DFT results

r2SCAN+rVV10//rev-vdW-DF2 gives the surface dissociation step O$_{2}$(ad) → 2 O(ad) on platinum(111) (remark: the same calculation in rev-vdW-DF2 missed its lab check; may include the slab's own magnetism) an activation barrier relative to the adsorbed reactant of 0.36 eV and an apparent activation barrier, referenced to the gas-phase reactant of -0.58 eV.

harmonic transition-state theory on r2SCAN+rVV10//rev-vdW-DF2 predicts that CHCCHO* dissociation to CHCCH* + O* at the (111) surface of copper (remark: the same calculation in rev-vdW-DF2 missed its lab check on barriers) has a log10(k$_{f}$/s⁻¹) at 200 °C of -4.1, a log10(k$_{f}$/s⁻¹) at 300 °C of -1.1, a log10(k$_{f}$/s⁻¹) at 400 °C of 1.1, a log10 k$_{b}$ (s⁻¹ per site, unit coverages) at 300 °C of 3.4 and a log10 of the reactive sticking coefficient at 300 °C of -0.1.

CCSD(T)//ωB97X-D3(BJ) predicts that dissociative electron attachment to gas-phase CClBr yielding Cl⁻ and CBr (remark: not checked against measurements) has a 0 K thermochemical limit for the reaction of -0.19 eV.

r2SCAN+rVV10 gives aluminum and niobium co-doped tetragonal-phase HfO$_{2}$ (P42/nmc), at 6.25% and 6.25% of cation sites, respectively (lattice-matched to the polar phase's (001) plane under +2% biaxial strain, own minimum-energy orientation, cation disorder from a single Hf$_{28}$Al$_{2}$Nb$_{2}$O$_{64}$ SQS) (remark: the tetragonal cell is distorted, and is tetragonal only on average) a mean Born dynamical charge of Al of 3.24 e, a mean Born dynamical charge of Hf of 5.13 e, a mean Born dynamical charge of Nb of 5.89 e and a mean Born dynamical charge of O of -2.53 e.